With r²SCAN+rVV10, we obtain for CaIn2Te4 (#166) a density of 5.09 g/cm³, an energy above competing phases of 41 meV/atom and a cohesive energy of 3.31 eV/atom.
With r²SCAN+rVV10, we obtain for Rb2PtSb2 (#63) an energy of formation of -0.56 eV/atom.
Calculations on Ti2SiN (#194) with DFT-r2SCAN yield a volume of 12.3 Å³/atom.
With DFT-r2SCAN, we obtain for In3AsSe3 (#38) a volume of 30.0 Å³/atom.
With r²SCAN+rVV10, we obtain for AgPbBr3 (#161) a static permittivity of 17.3.
Calculations on MgB12C2 (#74) with DFT-r2SCAN yield an energy of formation of -0.19 eV/atom.
With DFT-r2SCAN, we obtain for sodium metabismuthate (#221) a net moment of 0.00 μB/atom.
Calculations on LuSI (#166) with r²SCAN, averaged at 300 K yield a mean hole mass of 0.80 mₑ.
With DFT-HSE06, we obtain for Bi2PoTe2 (#166) a calculated band gap of 0.51 eV.
Calculations on BaBiPo3 (#129) with r²SCAN, from the optical spectrum yield a plasma energy of the free electrons of 5.64 eV.
Calculations on CsGeIBr2 (#19) with r²SCAN+rVV10 yield a density-of-states mass of the electrons of 2.16 mₑ, an electron mass in the lightest direction of 0.28 mₑ, an electron mass in the heaviest direction of 40.9 mₑ, an electrons' distance to the next band at their edge of 0.00 eV, a density-of-states mass of the holes of 3.56 mₑ and a hole mass in the lightest direction of 1.69 mₑ.
With r²SCAN+rVV10, we obtain for KAuS2 (#12) a calculated Kane energy of the transition across the least direct gap of 0.04 eV.
With DFT-PBEsol, we obtain for scandium(II) oxide (#225) a logarithmic mean energy of the phonons that couple of 24.0 meV, a London penetration depth without defects of 36 nm, a coherence length without defects of 27 nm, a spread of the superconducting gap over the Fermi surface of 61 % and a product of λ and the phonons' mean square energy of 968 meV².
With DFT-PBEsol, we obtain for NaHoTi2O6 (#31) (remark: 4f levels left out) a calculated least direct gap of 2.58 eV.
With r²SCAN with spin-orbit coupling, we obtain for Na2PbSCl2 (#139) a spin splitting at the valence edge in r2SCAN of 0.000 meV, a Rashba coefficient of the valence edge in r2SCAN of 0.00 eV Å, a spin splitting at the conduction edge in r2SCAN of 0.000 meV, a Rashba coefficient of the conduction edge in r2SCAN of 0.00 eV Å and a valley splitting of the valence edge in r2SCAN of 0.000 meV.
Calculations on Ag2GaS2Cl (#36) with r²SCAN+rVV10 yield an energy of formation of -0.61 eV/atom.